{"compound": "trigonal Te3 Tl1 Y2", "space_group": "P-3m1, trigonal", "method": "r²SCAN", "enthalpy of formation [eV atom⁻¹]": -1.35}
{"compound": "hexagonal C2 Ge1 Mo1 Ti2", "space_group": "P6_3/mmc, hexagonal", "method": "r²SCAN", "enthalpy of formation [eV atom⁻¹]": -0.63}
{"compound": "orthorhombic B2 Co1 Lu1 Rh2", "space_group": "Cmmm, orthorhombic", "method": "r2SCAN+rVV10", "net magnetic moment μ [μB/atom]": 0.00}
{"compound": "Ga2ZrCl6", "space_group": "R-3", "method": "rVV10", "calculated smallest direct band-gap energy Eg,dir [eV]": 2.82}